First-principles data

We ran r2SCAN on Y3TaO7 (yttrium tantalum oxide) [P-1, #2] and found that its highest polar longitudinal optical phonon frequency is 764 cm-1.

When half-Heusler ScNiSb [F-43m, #216] is calculated with HSE06, the electronic dielectric constant is 15.3, the refr. index is 3.91, the birefringence Δn is 0.000, the sub-gap reflectivity R is 0.351 and the optical polarizability is 11.1 Å³ per formula unit.

When LaYS3 (lanthanum yttrium sulfide) [Pnma, #62] is calculated with r2SCAN, the rms atomic displacement of lanthanum per Cartesian direction at 0 K is 0.035 angstrom, the rms atomic displacement of yttrium per Cartesian direction at 0 K is 0.040 angstrom and the rms atomic displacement of sulfur per Cartesian direction at 0 K is 0.052 angstrom.

We ran r2SCAN on CoAl6Ge2 (cobalt aluminum germanide) [P-62m, #189] and found that its phonon cutoff energy is 46 meV.

When Cu4HfSe4 (copper hafnium selenide) [I-42m, #121] is calculated with r2SCAN, the specific heat at constant volume at 298 K is 0.287 kJ/(kg K).

We ran r2SCAN on NiSb2 [Pnnm] and found that its phonon free energy at 50 K is 27 meV/atom, its phonon free energy at 100 K is 23 meV/atom, its phonon free energy at 200 K is 2 meV/atom, its phonon free energy at 298 K is -30 meV/atom, its phonon free energy at 600 K is -171 meV/atom and its phonon free energy at 1000 K is -419 meV/atom.

We ran r2SCAN+rVV10 on SnI2 [C2/m] and found that its average vibrational frequency of the tin atoms is 70 cm-1 and its average vibrational frequency of the iodine atoms is 70 cm-1.

We ran r2SCAN+U on MgVO3 (magnesium vanadium oxide) [Cmcm, #63] and found that its average linear thermal expansion coefficient at 300 K is 1.7 10⁻⁶/K, its mean CLTE, 300 K to 1000 K is 3.4 10⁻⁶/K, its coefficient of thermal expansion at 300 K in the full quasiharmonic approximation is 1.7 10⁻⁶/K, its thermodynamic Gruneisen parameter (300 K) is 0.28, its (∂P/∂T)_V at 300 K is 0.60 MPa/K and its ΔVZP/V_static is 0.75 % of volume.